First-principles data

compound, symmetry, case, functional, result
C40 CrSi2, P6222, "+2% uniaxial strain along [11-20], other dimensions held", HSE06, average nearest-neighbor distance 2.441 Å; minimum distance from Si to its nearest neighbors 2.435 Å; maximum first-shell Si–neighbour separation r_max 2.556 Å
As4 Bi1 La5, I4/mmm, -, PBEsol, formation energy -1.41 eV/atom
PtZr3S6Se2, R-3m, -, r2SCAN, electron band mass 0.46 mₑ
Cd2 O10 P2 U1, C2/m, -, HISS, theoretical band gap 4.74 eV